Simulation summary

| Compound | Space group | System | Theory | Remark | CBM effective mass [m_0] |
|---|---|---|---|---|---|
| ZrK₂F₄Br₂ | I4/mmm, tetragonal | - | DFT-LDA | doubtful | 3.34 |
| Sn₂MgO₃ | C2/m, monoclinic | -3% biaxial strain in the (001) plane | rev-vdW-DF2 | - | 0.59 |
| SnGe₂SiO₈ | Cmmm, orthorhombic | -0.8% uniaxial strain along [010] | DFT (PBEsol) | - | 0.25 |
| Ge₆SSeTe₄ | P-3m1, trigonal | - | WC | doubtful: the gap is so narrow that the bands may be inverted | 0.09 |
| SnBr2 | Pnma | - | MS1 | - | 0.60 |
| Cu₂CsP | I4₁/amd, tetragonal | at 2 GPa | DFT (PBEsol) | - | 0.38 |
| SO₂ | Aea2, orthorhombic | - | HSE06+D3 | - | 2.77 |
| MgHgZn4Te6 | P3m1 | - | DFT-LDA | - | 0.07 |